{"formula": "Pb3Co on top of a-ZrO2", "xc": "r²SCAN", "remark": "a learned potential made the glass; this method failed a lab check: effective work function on HfO₂", "effective work function [eV]": 4.264}
{"formula": "crystalline Ir3Pt on top of a-HfSiO4", "xc": "r²SCAN", "remark": "a learned potential made the glass; this method failed its lab check", "effective work function [eV]": 5.496}
{"formula": "largely disordered Tl3Hf on top of a-HfSiO4, interfacial oxygen 7 nm⁻²", "xc": "r²SCAN", "remark": "a learned potential made the glass; this method failed its lab check", "effective work function [eV]": 4.577}
{"formula": "crystalline Hf3Nb on top of a-Al2O3, interfacial oxygen 7 nm⁻²", "xc": "r²SCAN", "remark": "a learned potential made the glass; this method failed its lab check", "effective work function [eV]": 3.692}
{"formula": "crystalline PdTc on amorphous Al2O3 with 2 O/nm² between them", "xc": "r²SCAN", "remark": "a learned potential made the glass; this method failed its lab check", "effective work function [eV]": 5.225}
{"formula": "Pt3Mn on top of a-Al2O3", "xc": "r²SCAN", "remark": "a learned potential made the glass; this method failed a lab check: effective work function on HfO₂", "effective work function [eV]": 5.178}
{"formula": "crystalline NbVC2 on top of a-Al2O3, interfacial oxygen 2 nm⁻²", "xc": "r²SCAN", "remark": "a learned potential made the glass; this method failed its lab check", "effective work function [eV]": 5.185}
{"formula": "largely disordered AgAl on top of a-Al2O3, interfacial oxygen 7 nm⁻²", "xc": "r²SCAN", "remark": "a learned potential made the glass; this method failed its lab check", "effective work function [eV]": 4.147}
{"formula": "crystalline HfMoC2 on top of a-HfO2, interfacial oxygen 7 nm⁻²", "xc": "r²SCAN", "remark": "a learned potential made the glass; this method failed its lab check", "effective work function [eV]": 4.035}
{"formula": "PbTa on top of a-HfO2", "xc": "r²SCAN", "remark": "a learned potential made the glass; this method failed a lab check: effective work function on HfO₂", "effective work function [eV]": 4.342}
{"formula": "crystalline PtRu on top of a-Al2O3", "xc": "r²SCAN", "remark": "a learned potential made the glass; this method failed its lab check", "effective work function [eV]": 5.310}
{"formula": "Pd3Ti on top of a-ZrO2", "xc": "r²SCAN", "remark": "a learned potential made the glass; this method failed a lab check: effective work function on HfO₂", "effective work function [eV]": 4.232}
{"formula": "crystalline Zr3HfN4 on amorphous Al2O3 with 7 O/nm² between them", "xc": "r²SCAN", "remark": "a learned potential made the glass; this method failed its lab check", "effective work function [eV]": 4.679}
{"formula": "crystalline OsW on top of a-Al2O3, interfacial oxygen 2 nm⁻²", "xc": "r²SCAN", "remark": "a learned potential made the glass; this method failed its lab check", "effective work function [eV]": 4.842}
{"formula": "Mo3Au on top of a-ZrO2", "xc": "r²SCAN", "remark": "a learned potential made the glass; this method failed a lab check: effective work function on HfO₂", "effective work function [eV]": 4.232}
{"formula": "crystalline Hf3AlC4 on top of a-ZrO2, interfacial oxygen 4.5 nm⁻²", "xc": "r²SCAN", "remark": "a learned potential made the glass; this method failed its lab check", "effective work function [eV]": 3.487}
{"formula": "Be3Ir on top of a-HfO2", "xc": "r²SCAN", "remark": "a learned potential made the glass; this method failed a lab check: effective work function on HfO₂", "effective work function [eV]": 3.625}
{"formula": "Ni3Be on top of a-HfO2", "xc": "r²SCAN", "remark": "a learned potential made the glass; this method failed a lab check: effective work function on HfO₂", "effective work function [eV]": 4.243}
{"formula": "largely disordered Ir3Tl on top of a-HfSiO4", "xc": "r²SCAN", "remark": "a learned potential made the glass; this method failed its lab check", "effective work function [eV]": 4.746}
{"formula": "crystalline W3NbC4 on top of a-ZrO2, interfacial oxygen 4.5 nm⁻²", "xc": "r²SCAN", "remark": "a learned potential made the glass; this method failed its lab check", "effective work function [eV]": 4.069}
{"formula": "Re3Ir on top of a-ZrO2", "xc": "r²SCAN", "remark": "a learned potential made the glass; this method failed a lab check: effective work function on HfO₂", "effective work function [eV]": 4.381}
{"formula": "crystalline Cr on top of a-HfO2, interfacial oxygen 7 nm⁻²", "xc": "r²SCAN", "remark": "a learned potential made the glass; this method failed its lab check", "effective work function [eV]": 4.574}
{"formula": "NiRe on top of a-ZrO2", "xc": "r²SCAN", "remark": "a learned potential made the glass; this method failed a lab check: effective work function on HfO₂", "effective work function [eV]": 4.360}
{"formula": "Nb3Al on top of a-HfSiO4", "xc": "r²SCAN", "remark": "a learned potential made the glass; this method failed a lab check: effective work function on HfO₂", "effective work function [eV]": 3.984}
{"formula": "crystalline HfScN2 on top of a-ZrO2, interfacial oxygen 4.5 nm⁻²", "xc": "r²SCAN", "remark": "a learned potential made the glass; this method failed its lab check", "effective work function [eV]": 4.114}
{"formula": "Os on top of a-HfO2", "xc": "r²SCAN", "remark": "a learned potential made the glass; this method failed a lab check: effective work function on HfO₂", "effective work function [eV]": 4.402}
{"formula": "largely disordered Y3Ru on top of a-ZrO2, interfacial oxygen 2 nm⁻²", "xc": "r²SCAN", "remark": "a learned potential made the glass; this method failed its lab check", "effective work function [eV]": 3.661}
{"formula": "IrTc on top of a-HfO2", "xc": "r²SCAN", "remark": "a learned potential made the glass; this method failed a lab check: effective work function on HfO₂", "effective work function [eV]": 4.451}
{"formula": "crystalline IrV on amorphous ZrO2 with 7 O/nm² between them", "xc": "r²SCAN", "remark": "a learned potential made the glass; this method failed its lab check", "effective work function [eV]": 4.946}
{"formula": "Cd3Hf on top of a-ZrO2", "xc": "r²SCAN", "remark": "a learned potential made the glass; this method failed a lab check: effective work function on HfO₂", "effective work function [eV]": 3.790}
{"formula": "Ti3Ta on top of a-Al2O3", "xc": "r²SCAN", "remark": "a learned potential made the glass; this method failed a lab check: effective work function on HfO₂", "effective work function [eV]": 3.716}
{"formula": "crystalline Ti3WC4 on top of a-ZrO2, interfacial oxygen 4.5 nm⁻²", "xc": "r²SCAN", "remark": "a learned potential made the glass; this method failed its lab check", "effective work function [eV]": 3.827}